With DFT (r2SCAN), we obtain for P on Si's site with added H near the interface of nitrided SiO2 on the polar faces of 4H-SiC (depth 5.8 Å into 4H-SiC measured from interface 1, the (0001) Si face of 4H-SiC facing nitrided SiO₂) (remark: one site in one model; not checked against measurements) a binding energy (positive if bound) relative to a free H atom (charge +1 before and after) of -0.16 eV, a binding energy (positive if bound) relative to a free H atom (Fermi level at mid-gap of 4H-SiC) of 0.31 eV and a binding energy (positive if bound) relative to a free H atom (Fermi level at the CBM of 4H-SiC) of 1.61 eV.
Calculations on an Si vacancy containing added H near the interface of Si₄O₅N₂ with the (001) face of Si (at a depth of 3.4 Å in the Si from interface 1) with DFT (r2SCAN) (remark: one site in one model; a nearby site is lower; a lower state of another sort isn't counted; not checked against measurements) yield a binding energy (positive if bound) relative to a free H atom (charge +1 before and after) of 3.30 eV, a binding energy (positive if bound) relative to a free H atom (charge -1 before and after) of 3.29 eV, a binding energy (positive if bound) relative to a free H atom (charge -2 before and after) of 3.10 eV and a binding energy (positive if bound) relative to a free H atom (Fermi level at the CBM of Si) of 3.29 eV.
With DFT (r2SCAN), we obtain for N replacing O, plus added H, near the interface of an amorphous Al₂O₃ layer on amorphous InGaZnO₄ (z = 6.5 Å into amorphous InGaZnO₄, with z = 0 at interface 1) (remark: one site in one model; includes a wider rearrangement of the stack; an unsure charge correction; its depth differs with its charge; the passivant doesn't stay bonded at the defect; not checked against measurements) a binding energy (positive if bound) relative to a free H atom (charge +5 before and after) of 2.56 eV, a binding energy (positive if bound) relative to a free H atom (Fermi level at the VBM of amorphous InGaZnO4) of 3.98 eV and a binding energy (positive if bound) relative to a free H atom (Fermi level at mid-gap of amorphous InGaZnO4) of 3.23 eV.
With hybrid DFT (HSE06), we obtain for a V_O–H complex near the Al₂O₃/GaN(0001) interface (depth 1.1 Å in a-Al₂O₃ from interface 2 with the N face (0001̄) of GaN) (remark: one site in one model; the defect moves or rebonds away from this site; includes a wider rearrangement of the stack; not checked against measurements) a binding energy (positive if bound) relative to a free H atom (charge -1 before and after) of 2.19 eV.